First-principles data

compound  case  method  remark  isotropic ¹¹⁵In hyperfine coupling [MHz]  principal ¹¹⁵In hyperfine value (smallest in size) [MHz]  principal ¹¹⁵In hyperfine value (middle in size) [MHz]  principal ¹¹⁵In hyperfine value (largest in size) [MHz]
InGaZnO4 in the amorphous state  In atom (neighbours O at 2.09, 2.14, 2.22, 2.22, 2.37 and 2.42 Å; nearest metal Ga at 3.03 Å; 4.07 Å from the defect) at an O vacancy with one H 2.9 Å away (charge 0; as H on metal; the missing O was bonded to 3 In and 1 Ga; the metals nearest to the vacant site are In at 1.8 Å, In at 2.2 Å, Ga at 2.2 Å, In at 3.4 Å and In at 3.6 Å)  DFT (r2SCAN)  not checked against measurements; a learned potential made the glass; it may ionize in a larger cell; this method's Ga and In couplings were 30 to 70% too small in two measured radicals; the isotropic part lacks core polarization; this form is never the stable one in HSE06  58.9  57.6  57.9  61.2